Calculated properties

When an O atom (bonded to 2 Ga and 2 Zn; 3.73 Å from the defect) at an O vacancy holding one H (charge -1; as H on metal; the missing O was bonded to 1 Ga and 3 Zn; nearest metals Zn at 1.7 Å, Zn at 1.9 Å, Ga at 2.2 Å, Zn at 2.6 Å and Ga at 3.2 Å) in amorphous Ga-Zn mixed oxide with a molar Ga-to-Zn ratio of 1:1 is calculated with r2SCAN (remark: not checked against measurements; a learned potential made the glass; metals trap two of the electrons; without the cell's charged background, about 0.2 eV higher per unit of positive charge; with the core hole its sign may differ), the initial-state O 1s binding-energy shift (relative to its element's mean in the defect-free film) is -0.16 eV and the initial-state O 1s binding-energy shift (relative to the same atom without the defect) is -0.16 eV.
We ran LAK with a full core hole on r2SCAN geometries on an O atom (neighbours Ga at 1.91 Å (which has 4 O), In at 2.15 Å (6 O), In at 2.18 Å (6 O), In at 2.41 Å (6 O)) in amorphous In-Ga-Zn oxide (In:Ga:Zn = 1:4:1) (defect-free, quenched sample 4, 1 eV broadening, energy scale calibrated to ZnO's measured peak) (remark: such values missed their lab check; a learned potential made the glass) and found that its onset of the O K-edge absorption (where the cross-section reaches 0.25 Mb) is 532.25 eV, its centroid of the O K-edge absorption (over 528 to 548 eV) is 538.33 eV, its peak energy of the O K-edge absorption (1st of 2 peaks) is 533.7 eV and its peak energy of the O K-edge absorption (2nd of 2 peaks) is 538.5 eV.
When the second transition state in the aqueous oxidation of the Si-H bond of SiH(GeH3)(OH)-H (a cluster model of SiGe) by H2O2 (3 further explicit waters, etchant at 1 mol/L, multistep oxidation; at this point: H-O forms, Si-H breaks, O-O breaks and H transfer) is calculated with B3LYP-D4/C-PCM, the Si-H distance (bond to the leaving group) is 1.603 Å and the magnitude of the imaginary frequency is 586 cm-1.
We ran r2SCAN on an O atom (bonded to 3 In at 2.06 to 2.22 Å) in In2O3 (amorphous) (quenched, defect-free, sample ID 7) (remark: such values missed their lab check; a learned potential made the glass) and found that its quadrupole coupling C_Q of ¹⁷O is -1.47 MHz and its field-gradient asymmetry η is 0.85.